Computed values

At the DFT (PBEsol) level, CMg<sub>3</sub>Te (Pm-3m) (biaxially strained by +2.4% in the (001) plane) shows a lowest optical-branch frequency at the BZ center (negative for an imaginary mode) of 102.0 cm⁻¹. At the MACE-MPA-0 (machine-learned potential) level, AlN<sub>4</sub>Y<sub>3</sub> (R-3m) (at the lattice parameters of Sc<sub>3</sub>AlN<sub>4</sub>) shows a lowest optical-branch frequency at the BZ center (negative for an imaginary mode) of 150.7 cm⁻¹. According to PBE+D3(BJ), Bi<sub>4</sub>SeTe<sub>2</sub> (R-3m) (-0.8% [1-100] uniaxial strain) has a lowest optical-branch frequency at the BZ center (negative for an imaginary mode) of 30.29 cm⁻¹. According to PBE+D3(BJ), HgS<sub>2</sub>Zn (P3m1) has a lowest optical-branch frequency at the BZ center (negative for an imaginary mode) of 35.96 cm⁻¹. At the DFT (PBEsol) level, Ge<sub>2</sub>MgO<sub>6</sub>Zn (R3) shows a lowest optical-branch frequency at the BZ center (negative for an imaginary mode) of 133.3 cm⁻¹. According to DFT (PBE), Ge3C (P3m1) has a lowest optical-branch frequency at the BZ center (negative for an imaginary mode) of 67.75 cm⁻¹. At the DFT (PBE) level, HgTe<sub>2</sub>Zn (P-4m2) (-2.25% [110] uniaxial strain) shows a lowest optical-branch frequency at the BZ center (negative for an imaginary mode) of 29.33 cm⁻¹. According to DFT (PBEsol), CdTe<sub>2</sub>Zn (R3m) (biaxially strained by -2.25% in the (0001) plane) has a lowest optical-branch frequency at the BZ center (negative for an imaginary mode) of 30.63 cm⁻¹. At the PET-OMat-S (machine-learned potential) level, MgYAuSn (F-43m) shows a lowest optical-branch frequency at the BZ center (negative for an imaginary mode) of 59.04 cm⁻¹. According to PET-OMat-S (machine-learned potential), α-Bi<sub>2</sub>Mg<sub>3</sub> (P-3m1) has a lowest optical-branch frequency at the BZ center (negative for an imaginary mode) of 51.27 cm⁻¹. At the SevenNet-0 (machine-learned potential) level, S<sub>4</sub>SnV (Cmmm) shows a lowest optical-branch frequency at the BZ center (negative for an imaginary mode) of -96.27 cm⁻¹. At the PET-OMat-S (machine-learned potential) level, CoCu<sub>3</sub> (P6<sub>3</sub>/mmc) shows a lowest optical-branch frequency at the BZ center (negative for an imaginary mode) of 109.5 cm⁻¹. According to DFT (PBEsol), HfO<sub>4</sub>Ti (I-4m2) (+1% [001] uniaxial strain) has a lowest optical-branch frequency at the BZ center (negative for an imaginary mode) of -90.19 cm⁻¹, a mean electronic dielectric constant ε<sub>∞</sub> of 5.403, a n<sub>avg</sub> (long-wavelength limit, mean over directions) of 2.324 and a double refraction (n<sub>e</sub> − n<sub>o</sub>) of -0.143. Measurements on HfO4Ti (orthorhombic, Pbcn) find a refractive index of 2.2 (film, at 550 nm, annealed, XPS Hf:Ti 0.38:0.62). According to MACE-MPA-0 (machine-learned potential), Ge<sub>2</sub>Sb<sub>2</sub>SeTe<sub>4</sub> (Cm) has a lowest optical-branch frequency at the BZ center (negative for an imaginary mode) of -105.9 cm⁻¹. According to DFT (PBE), O<sub>4</sub>SiSn (F-43m) has a lowest optical-branch frequency at the BZ center (negative for an imaginary mode) of -120.9 cm⁻¹, a mean electronic dielectric constant ε<sub>∞</sub> of 2.247, a n<sub>avg</sub> (long-wavelength limit, mean over directions) of 1.499 and a double refraction (n<sub>e</sub> − n<sub>o</sub>) of 0.000. According to MACE-MPA-0+D3(BJ) (machine-learned potential), GaIn<sub>3</sub>P<sub>4</sub> (P-4m2) (biaxially strained by +1.6% in the (001) plane) has a lowest optical-branch frequency at the BZ center (negative for an imaginary mode) of 63.81 cm⁻¹. At the DFT (PBE) level, MgSn<sub>3</sub> (P6<sub>3</sub>/mmc) shows a lowest optical-branch frequency at the BZ center (negative for an imaginary mode) of 24.64 cm⁻¹. At the DFT (PBE) level, Si<sub>5</sub>Sn (P3m1) (biaxially strained by +1% in the (0001) plane) shows a lowest optical-branch frequency at the BZ center (negative for an imaginary mode) of 67.47 cm⁻¹. At the r2SCAN meta-GGA level, Mo<sub>2</sub>W (P-3m1) (biaxially strained by +2.4% in the (0001) plane) shows a lowest optical-branch frequency at the BZ center (negative for an imaginary mode) of 166.8 cm⁻¹. At the PET-OMAD-S+D3(BJ) (machine-learned potential) level, As<sub>2</sub>B<sub>4</sub>GaN<sub>3</sub> (Cm) shows a lowest optical-branch frequency at the BZ center (negative for an imaginary mode) of -118.9 cm⁻¹. According to MACE-MPA-0 (machine-learned potential), Al<sub>2</sub>GaN<sub>4</sub>Y (Cm) has a lowest optical-branch frequency at the BZ center (negative for an imaginary mode) of 103.8 cm⁻¹. At the DFT (PBE) level, LiAgB2Si2 (P-3m1) shows a lowest optical-branch frequency at the BZ center (negative for an imaginary mode) of -62.73 cm⁻¹. According to SevenNet-l3i5 (machine-learned potential), TaCoIr (Imma) has a lowest optical-branch frequency at the BZ center (negative for an imaginary mode) of -48.96 cm⁻¹. According to PET-OMat-S (machine-learned potential), ceria (CeO<sub>2</sub>) ([110] axis strained by +2%, remaining dimensions unchanged) has a lowest optical-branch frequency at the BZ center (negative for an imaginary mode) of 240.1 cm⁻¹.